DFT results

Compound	Case	Theory	Mean Ru–O_carboxyl distance [Å]	Average Ru–O distance to the hydroxo ligands [Å]	Average Ru–OH₂ bond length [Å]	Hydrogen-bond number N<sub>HB</sub> (donor: solute, acceptor: outer waters)	Number of H-bonds accepted by the solute from the outer waters
aqueous [Ru(C<sub>3</sub>H<sub>2</sub>O<sub>4</sub>)(OH)(H<sub>2</sub>O)<sub>4</sub>]⁻ ion	octahedral, singlet, ligand bound by 1 carboxyl O; ligand, in any protonation state: malonate	B3LYP-D4/C-PCM with 12 explicit outer waters	2.102	2.129	2.161	6	9